Simulation summary

Q: What does HSE06 ΔSCF on r²SCAN+rVV10 geometries give for a surface Hf atom (bonded to 3 O and 3 F, and to C of the adsorbate; 2.7 Å below the adsorbate-free surface's top heavy atom) beside intact adsorbed CO on HfO2 (amorphous, 6.7 surface F per nm²) (coverage 0.84 per nm²) (remark: its lab check passed, but had no case like this; one small patch, and a learned potential made the glass; the surface is metastable, as it has a lower form; its calibration, in a metal, may not carry over; less sure for a transition metal in a compound)?
A: The Hf 4f7/2 binding energy (referenced to the vacuum level of the adsorbate-free surface, calibrated to one measured line) is 22.71 eV.